First-principles data

At the r²SCAN level, a neutral vacant iridium site (Va_Ir) (6-fold site) in Ir7Sc4Si6 (Im-3m, no. 229) (34-site supercell, all Δμ = 0 relative to the elemental phases) shows a defect formation enthalpy ΔH_f of 5.72 eV.